Formula, Case, Method, Remark, Result
the reaction PhEt* + O* → cyclo[C(CH2CH2)CHCHCHCHCH]* + OH* on Ru(10-15), PhEt: ethylbenzene, RPBE//rev-vdW-DF2, not checked against measurements, reaction energy with each species adsorbed separately 0.04 eV
CH2CHCH2* + O* → CH2CCH2* + OH* on Ir(211), -, rev-vdW-DF2, not checked against measurements, reaction energy with each species adsorbed separately 0.42 eV
the reaction CH3CH2C(O)CHCHCCHCH* + O* → CH3CH2C(O)CCHCCHCH* + OH* on Mo(110), -, optB88-vdW//rev-vdW-DF2, not checked against measurements, reaction energy with each species adsorbed separately 0.68 eV
the reaction SiHOCH(CH2N(CH3)2)(CH3)* → dmap* + SiH* on Ni-terminated δ-Ni2Si(100) (axes b < a < c), dmap: 1-dimethylamino-2-propoxide, r²SCAN+rVV10//rev-vdW-DF2, not checked against measurements, reaction energy with each species adsorbed separately -0.04 eV
SiH2F_ads → SiHF_ads + H_ads on silicon-terminated TiSi2(111) with the C54 structure, -, optB88-vdW//rev-vdW-DF2, not checked against measurements, reaction energy with each species adsorbed separately -0.26 eV
the reaction cyclo[CH(SiCl)CHCHCHCH]* → (Cp)* + SiCl* on Si-terminated NiSi2(111), -, optB88-vdW//rev-vdW-DF2, not checked against measurements, reaction energy with each species adsorbed separately 0.30 eV
(111) surface of silicon with one H atop every top-layer Si atom, "etch step (*Si)SiH2F → *SiF + SiH2(g) (SiH2 leaving), 1.15 nm² surface cell", HSE06-D3(BJ)//r²SCAN+rVV10, r2SCAN+rVV10 missed its lab check on desorption; a structure isn't fully relaxed, overall reaction energy to the desorbed products 3.16 eV
BF* → B* + F* on Rh(111), -, rev-vdW-DF2, not checked against measurements, reaction energy with each species adsorbed separately 2.02 eV
"Si0.5Ge0.5(100)-(2×1), with one F on each dimer atom", "etch step H(g) → H (on its neighbour Si), with the surface's Ge-Si parted (the first reaction of H• near the Ge-Si dimer bond of (*Si)2(*SiF)GeF), at a site where one Si atom starts bonded to F at 1.59, Ge at 2.38, Ge at 2.39, Ge at 2.46 Å, 1.22 nm² cell", rev-vdW-DF2//r²SCAN+rVV10, not checked against measurements; its electronic state is in doubt; one random arrangement of the alloy, reaction energy relative to the separated reactants -1.52 eV
dissociation of adsorbed CH3OH into adsorbed CH3 and OH on the Si-terminated NbSi2(10-12) surface, -, optB88-vdW//rev-vdW-DF2, not checked against measurements, reaction energy with each species adsorbed separately -1.89 eV
isomerization of cyclic CCCCHCH(ads) to CCHCHCC(ads) over Al/Ir-terminated IrAl (110), -, rev-vdW-DF2, not checked against measurements, reaction energy with each species adsorbed separately -0.85 eV
hydrogenated amorphous silicon carbonitride (SiCN:H) with 39% H (modelled as Si36N22C28H54), "reaction Si-H + HCl → Si-Cl + H2 of one molecule with one Si-H bond, at one 1.5 Å bond picked for a low product, with the attacked Si bonded to 1 H, 1 N and 2 C, and the leaving H to 1 Si", rev-vdW-DF2 on r²SCAN+rVV10 geometries, the same calculation in r2SCAN+rVV10 missed its lab check on reaction energies; the glass is a bond-switching model, "ΔEr (free gas + empty glass → reacted glass + free gaseous byproduct, < 0 if favorable) -1.19 eV"
CNH2* → CNH* + H* on Al/Ni-terminated NiAl(110), -, rev-vdW-DF2, not checked against measurements, reaction energy with each species adsorbed separately -0.15 eV
"RuAl(110), terrace coverage 4.0 F/nm²", "etch step *AlF2 + *F → AlF3(g) (the Al is an adatom, and takes F from the terrace), 1.00 nm² surface cell", RPBE//r²SCAN+rVV10, not checked against measurements; its electronic state is in doubt; r2SCAN+rVV10's magnetism here may be an artefact, overall reaction energy to the desorbed products 0.36 eV; surface reaction energy before product desorption -0.36 eV; product desorption energy 0.72 eV; reaction energy to the adsorbed product in its most stable configuration found -0.50 eV; E_des of the product from its lowest-energy adsorbed state found 0.86 eV
fluorinated α-Al2O3(0001) with 15.3 F/nm², "ligand transfer F* + AlCl(CH3)2 → Cl* + AlF(CH3)2, which hands Cl to a top Al atom (originally bonded to 3 O and 3 F; already with 2 Cl in place of as many F), 1.37 nm² surface cell", r²SCAN+rVV10, not checked against measurements; a surface atom is also pulled from its site, "energy of reaction from the isolated reactants to the adsorbed products, without desorption 0.18 eV"
the reaction Mo(NH)F5* → MoF5* + NH* on Mo/N-terminated β-Mo2N(001), -, optB88-vdW//rev-vdW-DF2, this method puts whole depositions too far uphill, reaction energy with each species adsorbed separately -1.90 eV
"otherwise clean Ge(001)-2×1, with one C atom as the first atom's partner in its dimer", "reaction H* + H* → H2(g) (recombinative desorption) at neighbouring atoms of two dimers in one row (Ge-H and Ge-H), 2.56 nm² cell", RPBE//r²SCAN+rVV10, not checked against measurements, reaction energy ΔEr to the isolated products 0.33 eV
surface reaction CH3NCH2* → CH3NCH* + H* on the Si-terminated IrSi(011) surface (axes b < a < c), -, optB88-vdW//rev-vdW-DF2, not checked against measurements, reaction energy with each species adsorbed separately -0.22 eV
dissociation of adsorbed AlCl2 into adsorbed AlCl and Cl on Ni(111), -, r²SCAN+rVV10//rev-vdW-DF2, this method puts whole depositions too far uphill, reaction energy with each species adsorbed separately -0.31 eV
the reaction CH3CH(CH3)NCH* → CH3CH(CH2)NCH* + H* on Al/Co-terminated CoAl(110), -, rev-vdW-DF2, not checked against measurements, reaction energy with each species adsorbed separately -0.13 eV
dried a-SiO2 substrate with strained Si exposed at the surface and free OH at 1.4 groups/nm², "reaction GeH4 → GeH3* + H* (opening one of the surface's Si-O bonds), 1.45 nm² supercell", r²SCAN+rVV10, not checked against measurements; one patch of a glass that a learned potential made; the slab has a lower form, ΔEr for forming the adsorbed products from the non-interacting reactants -1.10 eV
bare Cu(111) slab, "reaction AlMe3 → AlMe2* + Me* (AlMe3 = trimethylaluminium), 0.88 nm² supercell", rev-vdW-DF2//r²SCAN+rVV10, not checked against measurements, ΔEr for forming the adsorbed products from the non-interacting reactants -0.72 eV
reaction Ta((CH3)3CN)(N(CH3)2)3(NH2)* → Ta((CH3)3CN)(N(CH3)2)2(NH2)* + N(CH3)2* on N-terminated ε-TaN(10-11), -, r²SCAN+rVV10//rev-vdW-DF2, this method puts whole depositions too far uphill, reaction energy with each species adsorbed separately -1.67 eV
"native cobalt oxide, modelled as wurtzite CoO(0001) with 5.7 bridging OH/nm²", "reaction HfCl4 → HfCl3* + Cl*, 1.40 nm² supercell", optB88-vdW//r²SCAN+rVV10, not checked against measurements; this method nearly closes the oxide's gap, "reaction energy from the separated reactants to the adsorbed products, with the surface annealed -3.28 eV"